DFT results

Crystal; Symmetry; System; Functional; Remark; Result
HfSbPS6; P-1; -; r²SCAN+rVV10; -; calculated bandgap energy 2.03 eV
Cd2SeI2; No. 119; -; DFT-HSE06; -; "calculated direct gap Eg^dir 2.51 eV; calculated Eg (with SOC) 2.23 eV"
LiFeGeO4; No. 7; -; r²SCAN+U; -; average volume per atom 13.0 Å³ per atom
P2S7; No. 2; -; diffusion Monte Carlo on cohesion (with LDA's fixed nodes); -; DMC atomization energy per atom 3.09 eV per atom
V3Mn3C; Fd-3m; (100) surface; DFT-PBEsol; -; surface energy γ 3.61 J/m²
Li2IrTeSe5; No. 14; -; DFT-HSE06; -; calculated bandgap energy 0.00 eV
V5Al2C3; No. 166; -; DFT-r2SCAN; -; "calculated density 5.08 g/cc; energy above the lowest-energy combination of other phases 3 meV atom⁻¹; cohesive energy of the solid 5.94 eV per atom; DOS at EF 0.50 per eV per atom"
Mn2InC; No. 194; -; DFT-r2SCAN; -; bulk modulus B0 136 GPa
GeSb2Po2Te2; No. 166; -; r²SCAN+D4; -; average volume per atom 32.3 Å³ per atom
FePtSi; No. 62; (101) surface; DFT-r2SCAN; -; surface energy γ 1.72 J/m²
K5TbCu8F32; No. 89; -; DD-r²SCANH; 4f levels left out; minimum direct energy gap less the fundamental gap with the dielectric-dependent hybrid DD-r²SCANH 0.00 eV
CaMn2F6; No. 139; -; r²SCAN+U; -; heat of formation -3.36 eV per atom
HfN2; No. 140; (001) surface; DFT-r2SCAN; -; work function φ 4.81 eV
C15 Laves phase CeIr2; -; NSP calculation; DFT-r2SCAN; -; bulk modulus B0 211 GPa
Ni7Fe10O24; No. 2; -; DFT-r2SCAN; -; net spin moment 0.00 μB per atom
Sc2V2SnGe; I4mm; -; DFT-r2SCAN; -; average volume per atom 19.4 Å³ per atom